First-principles data

When Hf2ZnAl3 (space group P63/mmc) is calculated with r2SCAN meta-GGA, the reflectivity at 450 nm is 53 %, the reflectivity at 550 nm is 53 %, the reflectivity at 633 nm is 55 % and the reflectivity at 650 nm is 56 %.
We ran r2SCAN meta-GGA on Na2Pt3In (space group R-3m) and found that its reflectivity at 450 nm is 54 %, its reflectivity at 550 nm is 59 %, its reflectivity at 633 nm is 58 % and its reflectivity at 650 nm is 59 %.